First-principles data

cubic palladium (Fm-3m, #225), tensile loading in the [110] direction, uniaxial stress state by r²SCAN (remark: a lower, probably false magnetic state was set aside; run without spin, though a magnetic state lies lower at the highest stress) => true tensile stress σ at ε = 8.1% 3.53 GPa, true tensile stress σ at ε = 8.8% 3.67 GPa, true tensile stress σ at ε = 9.4% 3.78 GPa, true tensile stress σ at ε = 10% 3.80 GPa, true tensile stress σ at ε = 10.6% 3.77 GPa, true tensile stress σ at ε = 11.2% 3.62 GPa
MoF adsorbed on Mo(110) precovered with 10.7 C per nm², 1.12 nm² cell by r²SCAN+rVV10//rev-vdW-DF2 (remark: the same calculation in rev-vdW-DF2 missed its lab check on clean surfaces; the surface itself rearranges; the layer rearranges into a lower form than its reference; the layer has a lower arrangement that the search missed; may include a further rebuilding of the surface) => formation energy referenced to solid Mo and gas-phase HF and H2 -2.02 eV, shift in adsorption energy vs. the clean surface (positive if weaker) -1.60 eV